Computed values

TiVO4 (titanium vanadium oxide) (Pca2_1), Cr_V, 25% Cr by hybrid DFT (HSE06) => net μ_spin per cell 5 Bohr magnetons, largest atomic spin magnetic moment 2.553 Bohr magnetons
ZrNb2MoS8 (zirconium niobium molybdenum sulfide) (Imm2), V_S^× (site 4 of 4), 24-atom cell by optB88-vdW (remark: doubtful: a missing or small moment may come from starting with too little spin, or none) => net μ_spin per cell 0.003 Bohr magnetons, largest atomic spin magnetic moment 0.001 Bohr magnetons
InAl5Sb6 (indium aluminum antimonide) (Pm), Ge_Al (site 3 of 5), 1 in 10 by LAK (remark: doubtful) => net μ_spin per cell 0.334 Bohr magnetons, largest atomic spin magnetic moment 0.050 Bohr magnetons
Ag2MnF5 (silver manganese fluoride) (C2/c), Hg_Ag, 1 in 8 by MS0 => net μ_spin per cell 1 Bohr magnetons, largest atomic spin magnetic moment 3.684 Bohr magnetons
KSrBrI2 (Cmcm), K_Sr^×, 30-atom cell by r2SCAN+rVV10 => net μ_spin per cell 1 Bohr magnetons, largest atomic spin magnetic moment 0.176 Bohr magnetons
KNaCu2Te2 (potassium sodium copper telluride) (P-3m1), Bi_Te, 1 in 8 by r2SCAN+rVV10 (remark: doubtful: the moment doesn't fit the electron count, so bands are partly filled on this k-mesh) => net μ_spin per cell 0.555 Bohr magnetons, largest atomic spin magnetic moment 0.050 Bohr magnetons
K2FeO6I (Fm-3m), V_Fe^×, 40-atom cell by DFT-LDA (remark: not the ground state; doubtful: the moment doesn't fit the electron count, so bands are partly filled on this k-mesh) => net μ_spin per cell 17.89 Bohr magnetons, largest atomic spin magnetic moment 3.951 Bohr magnetons
magnesium peroxide (Pa-3), Y_Mg, 1 in 16 by MN15-L => net μ_spin per cell 1 Bohr magnetons, largest atomic spin magnetic moment 0.103 Bohr magnetons
Fe-Ir compound Fe25Ir2 (Immm), close pair by HISS (remark: doubtful) => net μ_spin per cell 75.34 Bohr magnetons
Ga7P3As4 (R3m), V_As^× (site 2 of 4), 42-atom cell by HLE16 (remark: doubtful) => net μ_spin per cell 1.001 Bohr magnetons
In7GaP5As3 (P3m1), V_P^× (site 3 of 5), 48-atom cell by DFT (PBEsol) (remark: doubtful) => net μ_spin per cell 0.162 Bohr magnetons, largest atomic spin magnetic moment 0.012 Bohr magnetons
InAl5P2As4 (P1), neutral Al-on-As antisite (site 1 of 4), 24-atom cell by r2SCAN+D3(BJ)-ATM (remark: doubtful: the moment doesn't fit the electron count, so bands are partly filled on this k-mesh) => net μ_spin per cell 1.333 Bohr magnetons, largest atomic spin magnetic moment 0.235 Bohr magnetons
tusionite (MnB2SnO6), V_Sn^×, 40-atom cell by r2SCAN+rVV10 => net μ_spin per cell 16 Bohr magnetons, largest atomic spin magnetic moment 3.835 Bohr magnetons
KCu2NbSe4 (potassium copper niobium selenide) (Pm), Cd_Cu (site 2 of 2), 1 in 8 by DFT (PBEsol) (remark: doubtful) => net μ_spin per cell 0.498 Bohr magnetons, largest atomic spin magnetic moment 0.114 Bohr magnetons
RbK2P (rubidium potassium phosphide) (Fm-3m), S_P, 1 in 8 by DFT (PBEsol) (remark: doubtful: the moment doesn't fit the electron count, so bands are partly filled on this k-mesh) => net μ_spin per cell 0.728 Bohr magnetons, largest atomic spin magnetic moment 0.006 Bohr magnetons
CrPO5, S substituting for P in a sheet, 1 in 4 by HSE12s => net μ_spin per cell 5 Bohr magnetons
CaBi2TiO6 (calcium bismuth titanium oxide) (R3), Hf_Bi (3-fold site), 1 in 6 by TASK => net μ_spin per cell 1 Bohr magnetons, largest atomic spin magnetic moment 0.461 Bohr magnetons
Cr2TiO4 (chromium titanium oxide) (C2/c), Ga_Ti, 1 in 4 by DFT (r2SCAN) (remark: doubtful) => net μ_spin per cell 0.000 Bohr magnetons, largest atomic spin magnetic moment 3.099 Bohr magnetons
MgV2HfO6 (magnesium vanadium hafnium oxide) (R3), Vac_Mg^×, 40-atom cell by DFT (r2SCAN) => net μ_spin per cell 14 Bohr magnetons, largest atomic spin magnetic moment 1.639 Bohr magnetons
CrBO4 (I-4), V_Cr^×, 30-atom cell by DFT (PBEsol) => net μ_spin per cell 3 Bohr magnetons, largest atomic spin magnetic moment 0.747 Bohr magnetons
delafossite YCuO2 (R-3m), Bi_Cu, 1 in 13 by DFT (r2SCAN) => net μ_spin per cell 2 Bohr magnetons
ordered WS0.5Te1.5 (P-3m1), Nb_W (next to 6 Te), 25% Nb by r2SCAN+rVV10 => net μ_spin per cell 0.957 Bohr magnetons, largest atomic spin magnetic moment 0.505 Bohr magnetons
rubidium nickel tribromide (P6_3/mmc), F_i^×, 30-atom cell by DFT (PBEsol) (remark: not the ground state) => net μ_spin per cell 11 Bohr magnetons, largest atomic spin magnetic moment 1.326 Bohr magnetons
Fr3OI (P6_3/mmc), N_O, 1 in 6 by DFT (r2SCAN) => net μ_spin per cell 0.999 Bohr magnetons, largest atomic spin magnetic moment 0.613 Bohr magnetons